DFT results

Q: What does r2SCAN give for the H_i–Si_Sc center in C-type Sc2O3?
A: The ε(2+/0) − Ev is 2.93 eV and the ε(0/2−) − Ev is 4.65 eV.